Computed values

Q: What does DFT (r2SCAN) give for TiZn2Sb (I-4m2)?
A: The phonon-induced electrical resistivity parallel to the basal plane at 300 K is 24.70 μΩ·cm, the e-ph resistivity at 300 K (I ∥ c) is 36.44 μΩ·cm, the electron-phonon coupling strength λ is 0.338 and the average distance an electron travels between collisions at 300 K is 6.268 nm.

Task: estimate the DFT (PBEsol) result for LaHfNi2Ge2 (P-3m1) (on the lattice of LaTiNi2Ge2).
Answer: phonon-induced electrical resistivity parallel to the basal plane at 300 K 42.70 μΩ·cm, e-ph resistivity at 300 K (I ∥ c) 41.18 μΩ·cm, electron-phonon coupling strength λ 0.433 and average distance an electron travels between collisions at 300 K 4.643 nm

Q: What does DFT (r2SCAN) give for HfNb2VN4 (P3m1)?
A: The phonon-induced electrical resistivity parallel to the basal plane at 300 K is 27.59 μΩ·cm, the e-ph resistivity at 300 K (I ∥ c) is 286.7 μΩ·cm, the electron-phonon coupling strength λ is 0.269 and the average distance an electron travels between collisions at 300 K is 8.183 nm.

Q: What does DFT (r2SCAN) give for LaTiGaGe2 (I-4m2) (remark: doubtful)?
A: The phonon-induced electrical resistivity parallel to the basal plane at 300 K is 151.3 μΩ·cm, the e-ph resistivity at 300 K (I ∥ c) is 163.5 μΩ·cm, the electron-phonon coupling strength λ is 0.580 and the average distance an electron travels between collisions at 300 K is 2.564 nm.